| Compound | Case | Theory | Remark | log10(k_∞/cm³ molecule⁻¹ s⁻¹) at 100 °C | log10(k_∞/cm³ molecule⁻¹ s⁻¹) at 200 °C | log10(k_∞/cm³ molecule⁻¹ s⁻¹) at 300 °C | log10(k_∞/cm³ molecule⁻¹ s⁻¹) at 400 °C |
|---|---|---|---|---|---|---|---|
| addition reaction MoO2Cl2 + BCl3 → MoO(BCl2O)Cl3 in the gas phase | - | transition-state theory with Eckart tunneling on PBE0-D3(BJ)//ωB97X-D3(BJ) | not checked against measurements; part of the path wasn't followed, so the barrier may be higher; may be far slower at low pressure | -15.4 | -15.4 | -15.3 | -15.3 |
| the gas-phase abstraction SiF4 + SiH3 → SiF3 + SiH3F | - | transition-state theory with Eckart tunneling on PBE0-D3(BJ)//ωB97X-D3(BJ) | - | -27.8 | -24.5 | -22.4 | -20.8 |
| ligand-exchange pathway from MoO2I2 + Si2H6 to MoH(O)2I + SiH3SiH2I in the gas phase | - | transition-state theory with Eckart tunneling on r2SCAN-D4//ωB97X-D3(BJ) | not checked against measurements | -30.7 | -27.3 | -25.1 | -23.5 |
| gas-phase reaction Hf(CH3)2Cp2 + cyclo[OSiH2OSiH2OSiH2] → Hf(OSiH2OSiH2OSiH2CH3)(CH3)Cp2 | second reactant: a molecular model of a siloxane ring of three Si; surface modeled: silica | transition-state theory with Eckart tunneling on r2SCAN-D4//ωB97X-D3(BJ) | not checked against measurements | -29.1 | -26.6 | -25.0 | -23.8 |